1. Mg3PtGa3Ge2 (P-62m): r²SCAN cell volume per atom 18 A^3/atom